Task: estimate the r2SCAN+rVV10 result for SiH3(NiPr2) adsorbate on a fluorinated α-Al2O3(0001) slab, 15.3 bridging F atoms/nm² (not dissociated, surface concentration 0.73E14 cm-2).
Answer: minimum nonbonded H(ads)···F(surf) distance 2.53 Å

Task: estimate the r2SCAN+rVV10 result for (2,4-dimethylpentadienyl)(ethylcyclopentadienyl)ruthenium adsorbed on β-Si3N4(0001) with 6.0 F and 6.0 NH per nm² (not dissociated, surface concentration 0.67E14 cm-2).
Answer: minimum nonbonded H(ads)···F(surf) distance 2.30 Å, largest change in Ru–C bond distance upon adsorption 0.056 Å and largest adsorption-induced change in C-C bond length -0.013 Å